At the PBEsol ΔSCF on r²SCAN+rVV10 geometries level, a surface Ti atom (bonded to H and 5 N, and to B of the adsorbate; 0.1 Å below the adsorbate-free surface's top heavy atom; one of 2 alike) beside intact adsorbed BH3 on clean (100) surface of TiN (coverage 0.86 per nm²) (remark: its lab check passed, but had no case like this; its calibration, in a metal, may not carry over) shows a core-level Ti 2p3/2 binding energy (from the Fermi level, calibrated to one measured line) of 454.82 eV.
At the r²SCAN ΔSCF on r²SCAN+rVV10 geometries level, a surface Ti atom (bonded to 5 O, and to N of the adsorbate; 0.7 Å below the adsorbate-free surface's top heavy atom) beside intact adsorbed NH3 on bare anatase TiO2(101) (coverage 0.86 per nm²) (remark: its calibration, in a metal, may not carry over; less sure for a transition metal in a compound) shows a core-level Ti 2p3/2 binding energy (from the vacuum level of the adsorbate-free surface, calibrated to one measured line) of 463.43 eV.